Calculated properties

Formula; Case; Functional; Remark; Result
antiparallel bilayer ZrSe2 with AbC AcB stacking; under a vertical pressure of 2 GPa, sites lettered from the bottom, anions in capitals; optB86b-vdW; not checked against measurements; "VBM relative to the vacuum level above -5.610 eV; conduction band edge E_c relative to the vacuum level on the upper side -5.283 eV"
bilayer of WSSe (S-W-Se from the bottom) on MoSSe (Se-Mo-S from the bottom) in AbA BaB stacking; sites lettered from the bottom, anions in capitals, strained to a common lattice; r²SCAN+rVV10; not checked against measurements; "energy of the valence band top at the Gamma point measured from the vacuum level above -4.838 eV; layer 1 contribution to the VBM (layers counted from the bottom) 43 %; layer 2 contribution to the VBM (layers counted from the bottom) 57 %; conduction band edge at K with respect to the vacuum level above the slab -3.824 eV; wavefunction weight on layer 1 from the bottom at the conduction band edge E_c 100 %; wavefunction weight on layer 2 from the bottom at the conduction band edge E_c 0.00 %"
monolayer HfS2 on a polar monolayer of α-In2Se3-type Ga2S3; 1×1 on 1×1 cells, the polar layer strained to fit, the polar layer's dipole towards HfS2, which lies on its fourfold side; rev-vdW-DF2; not checked against measurements; "VBM relative to the vacuum level above -5.592 eV; conduction band edge E_c relative to the vacuum level on the upper side -5.359 eV"
5-layer MoS2 slab with the stacking sequence AbA-CaC-AbA-CaC-AbA; sites lettered from the bottom, anions in capitals; rev-vdW-DF2; not checked against measurements; "VBM relative to the vacuum level above -5.555 eV; conduction band edge E_c relative to the vacuum level on the upper side -4.606 eV"
4-layer MoSe2 slab with stacking order AbA BcB CaC AbA; sites lettered from the bottom, anions in capitals; optB86b-vdW; not checked against measurements; "VBM relative to the vacuum level above -5.268 eV; conduction band edge E_c relative to the vacuum level on the upper side -4.317 eV"
antiparallel-stacked heterobilayer of SnS2 atop GaSe with the stacking sequence AbbA CbA; sites lettered from the bottom, anions in capitals, strained to a common lattice; rev-vdW-DF2; not checked against measurements; "VBM relative to the vacuum level above -6.094 eV; conduction band edge E_c relative to the vacuum level on the upper side -5.529 eV"
a bilayer of MoSSe (S-Mo-Se from the bottom) on WSe2 in AbA CbC stacking; sites lettered from the bottom, anions in capitals, strained to a common lattice; optB86b-vdW; not checked against measurements; "VBM relative to the vacuum level above -4.635 eV; conduction band edge E_c relative to the vacuum level on the upper side -3.961 eV"
4-layer stack of H-MoTe2 in AbA BcB CaC AcA stacking; sites lettered from the bottom, anions in capitals; rev-vdW-DF2; not checked against measurements; "VBM relative to the vacuum level above -5.010 eV; conduction band edge E_c relative to the vacuum level on the upper side -4.199 eV"